DFT results

niobium indium carbide MAX phase by r2SCAN -> formation energy from the elements -0.55 eV/atom